{"compound": "Mg₄ZrN₄", "space_group": "P-1", "method": "r²SCAN", "rms displacement along one axis at 298 K (Mg) [Å]": 0.078, "rms displacement along one axis at 298 K (Zr) [Å]": 0.061, "rms displacement along one axis at 298 K (N) [Å]": 0.079}
{"compound": "C₆H₁₀EuN₃O₁₁P₂", "space_group": "C2/c", "method": "r2SCAN+rVV10", "rms displacement along one axis at 298 K (Eu) [Å]": 0.097, "rms displacement along one axis at 298 K (C) [Å]": 0.129, "rms displacement along one axis at 298 K (P) [Å]": 0.108, "rms displacement along one axis at 298 K (O) [Å]": 0.156, "rms displacement along one axis at 298 K (N) [Å]": 0.131, "rms displacement along one axis at 298 K (H) [Å]": 0.210}
{"compound": "BaAl(BO3)F2", "space_group": "P-62c", "method": "r²SCAN", "rms displacement along one axis at 298 K (Ba) [Å]": 0.088, "rms displacement along one axis at 298 K (Al) [Å]": 0.077, "rms displacement along one axis at 298 K (B) [Å]": 0.079, "rms displacement along one axis at 298 K (O) [Å]": 0.093, "rms displacement along one axis at 298 K (F) [Å]": 0.111}
{"compound": "La₂CuFeO₆", "space_group": "R-3", "method": "r2SCAN+U", "rms displacement along one axis at 298 K (La) [Å]": 0.074, "rms displacement along one axis at 298 K (Cu) [Å]": 0.056, "rms displacement along one axis at 298 K (Fe) [Å]": 0.059, "rms displacement along one axis at 298 K (O) [Å]": 0.093}
{"compound": "Ba₃P₁₄", "space_group": "P2₁/c", "method": "r²SCAN", "rms displacement along one axis at 298 K (Ba) [Å]": 0.135, "rms displacement along one axis at 298 K (P) [Å]": 0.135}
{"compound": "Rb₂Te₂", "space_group": "Pbam", "method": "r2SCAN+rVV10", "rms displacement along one axis at 298 K (Rb) [Å]": 0.158, "rms displacement along one axis at 298 K (Te) [Å]": 0.147}
{"compound": "Tm₂CdS₄ thiospinel", "method": "r²SCAN", "rms displacement along one axis at 298 K (Tm) [Å]": 0.096, "rms displacement along one axis at 298 K (Cd) [Å]": 0.107, "rms displacement along one axis at 298 K (S) [Å]": 0.096}
{"compound": "Rb₂B₁₂H₁₂", "space_group": "Fm-3", "method": "r²SCAN", "rms displacement along one axis at 298 K (Rb) [Å]": 0.168, "rms displacement along one axis at 298 K (B) [Å]": 0.149, "rms displacement along one axis at 298 K (H) [Å]": 0.205}